Calculated properties

When Cd6SeS5 in Cm, no. 8 is calculated with DFT (PBEsol), the bulk elastic modulus is 60 GPa.
When ordered AlP0.5As0.5 in Cm, no. 8 is calculated with DFT (PBEsol), the bulk elastic modulus is 79 GPa.
When Mg3InPt4Zn4 in Pmm2, no. 25 is calculated with PET-MAD-S 1.6 (machine-learned potential), the bulk elastic modulus is 116 GPa.
When TaTi3Si4 in Pmmm, no. 47 is calculated with DFT (PBEsol), the bulk elastic modulus is 151 GPa.
We ran DFT (PBEsol) on ordered Ge0.25Si0.75 in Cm, no. 8 and found that its bulk elastic modulus is 88 GPa.
When HfTa2C3 in P-3m1 is calculated with PET-OMat-S (machine-learned potential), the bulk elastic modulus is 281 GPa.
We ran MACE-MPA-0 (machine-learned potential) on TaTi3O8 in Pmmm, no. 47 and found that its bulk elastic modulus is 193 GPa.
We ran rVV10 on MoSeTe in Pmn21 and found that its bulk elastic modulus is 41 GPa.
We ran MACE-MPA-0+D3(BJ) (machine-learned potential) on ordered BaSe1.5S0.5 in Pc, no. 7 and found that its bulk elastic modulus is 36 GPa.
When Hf3ZrO8 in P1 is calculated with MACE-MPA-0 (machine-learned potential), the bulk elastic modulus is 201 GPa.
When ordered In0.4Al0.6As0.8Sb0.2 in Cm, no. 8 is calculated with PET-OMAD-S (machine-learned potential), the bulk elastic modulus is 58 GPa.
When Ca2HfZrS6 in R3 is calculated with PET-MAD-S 1.6+D3(BJ) (machine-learned potential), the bulk elastic modulus is 74 GPa.
When Fe9CoPt2 in P2/m, no. 10 is calculated with MACE-MPA-0 (machine-learned potential), the bulk elastic modulus is 207 GPa.
We ran Stillinger-Weber (force field) on ordered Cd0.5Zn0.5Se0.25S0.75 in Fmm2, no. 42 and found that its bulk elastic modulus is 69 GPa.
We ran PET-MAD-S 1.6 (machine-learned potential) on ordered Sc0.5In0.5N in C2/m, no. 12 and found that its bulk elastic modulus is 193 GPa.
We ran MACE-MPA-0 (machine-learned potential) on ordered Sn0.5Ge0.25Si0.25 in R3m, no. 160 and found that its bulk elastic modulus is 62 GPa.
When ordered In0.5Ga0.5AlO3 in Cm, no. 8 is calculated with SevenNet-l3i5 (machine-learned potential), the bulk elastic modulus is 151 GPa.
We ran PET-OMAD-S+D3(BJ) (machine-learned potential) on ordered Ta0.5Nb0.5P in Cm, no. 8 and found that its bulk elastic modulus is 205 GPa.
When c-Si is calculated with DFT (PBEsol), the bulk elastic modulus is 94 GPa. As measured, it has a bulk modulus of 98.8 GPa (diamond).
When NiCdZnSn in P3m1, no. 156 is calculated with DFT (PBEsol), the bulk elastic modulus is 78 GPa.
When CdZn3SO3 in Pm, no. 6 is calculated with DFT (PBEsol), the bulk elastic modulus is 92 GPa.
When Ga3Al2P3As2 in Imm2 is calculated with SevenNet-l3i5 (machine-learned potential), the bulk elastic modulus is 72 GPa.
When ZnSnO3 in C2/m, no. 12 is calculated with DFT (PBE), the bulk elastic modulus is 114 GPa.
We ran GFN1-xTB (tight binding) on Mo3ReS8 in Imm2, no. 44 (remark: doubtful: it relaxed to a cell whose proportions differ from the given one's by over 8%) and found that its bulk elastic modulus is 52 GPa.